TeMoO6 [P21/m] / rVV10 / Te-site bond length averaged over the 5 nearest neighbours: 1.967 Å